First-principles data

crystal & symmetry & system & theory & remark & result \\
\hline
Ca$_{2}$MgCu$_{3}$As$_{4}$ & No. 21 & Co replacing Cu (4-fold site), 1 out of 9 & r2SCAN meta-GGA & doubtful: the run may have ended in a false, metastable or unconverged electronic or spin state & density of states within about 0.4 eV of the Fermi level 0.175 states/eV per atom; spin polarisation near the Fermi level -36.53 %; net spin moment of the cell 2.13 μB; largest spin moment on one atom 1.835 μB \\
Pd3Ge4 & R-3m & (11-20) surface, 3.9 Å film & HSE06 hybrid DFT & - & calculated band gap 0.0 eV \\
KZnP & - & film, in (11-20) orientation,, film thickness ~10 Å, plane indexed on the ordered lattice, Rb replacing the outermost K atoms & HISS & - & ionization energy 4.0 eV \\
Ga$_{3}$B$_{2}$P$_{3}$Sb$_{2}$ & No. 160 & (11-20) slab, thickness t = 5.6 Å & vdW-DF2 & - & ionization energy 5.2 eV \\
CdI$_{2}$ & No. 164 & - & mBEEF & - & mean electron mass 0.67 m_e \\
Nb2RuSi2 & C2/m & neutral Ru vacancy, 30-atom cell, from the pure elements & r2SCAN meta-GGA & - & defect formation energy 3.5 eV \\
Cu$_{2}$CdSnSTe$_{3}$ & No. 8 & Bi replacing Te (site 2 of 2), 1 out of 12 & HSE06 hybrid DFT & doubtful: a missing or small moment may come from starting with too little spin, or none & calculated widest gap near the Fermi level 0.226 eV; calculated gap between filled and empty levels 0.000 eV \\
FrNa$_{2}$Cu$_{3}$P$_{2}$ & No. 166 & Cs replacing Fr, 1 out of 4 & r2SCAN meta-GGA & - & calculated widest gap near the Fermi level 0.562 eV; calculated gap between filled and empty levels 0.562 eV \\
ScMnAl & No. 74 & neutral antisite Sc on the Mn sublattice, 36-site supercell & r2SCAN meta-GGA & - & density of states within about 0.4 eV of the Fermi level 0.899 states/eV per atom; spin polarisation near the Fermi level -36.43 %; net spin moment of the cell 25.24 μB; largest spin moment on one atom 3.079 μB \\
Mg$_{3}$TiNi$_{4}$ & No. 123 & (110) slab, thickness t = 6.3 Å & DFT (PBEsol) & - & calculated band gap 0.0 eV \\
hexagonal PdTe & - & Ta replacing Pd, 1 out of 16 & HSE06 hybrid DFT & - & density of states within about 0.4 eV of the Fermi level 0.474 states/eV per atom \\
Au$_{2}$Ag & No. 139 & (001) slab, thickness t = 18.4 Å & DFT-LDA & doubtful: it includes the strain energy of another functional's geometry & surface energy 1.3 J/m2 \\